| Formula | Symmetry | System | Theory | Remark | Mean electron effective mass [electron masses] |
|---|---|---|---|---|---|
| zirconium orthogermanate | Pmn21, No. 31 | - | GGA-PBE | - | 0.38 |
| InGaAl2O6 | R3 | - | r²SCAN | - | 0.32 |
| WMoO6 | P21, No. 4 | [010] axis strained by -2.25%, remaining dimensions unchanged | PW91 | - | 0.54 |
| Ruddlesden-Popper Sr2ZrO4 | I4/mmm, No. 139 | uniaxial [001] strain of -0.8% | WC | doubtful | 0.51 |